Computed values

HSE06 on r²SCAN geometries run on amorphous InGaZnO4 (cooled at 270 K/ps), O atom (bonded to 1 In, 1 Ga and 2 Zn; 2.92 Å from the defect) at interstitial H (charge -1; as H on metal; nearest metals In at 1.8 Å, In at 2.8 Å, Zn at 3.1 Å, Ga at 3.1 Å and Zn at 3.3 Å) (remark: such values missed their lab check; a learned potential made the glass; usually not the lowest form at this charge) finished: C_Q(¹⁷O) = 3.86 MHz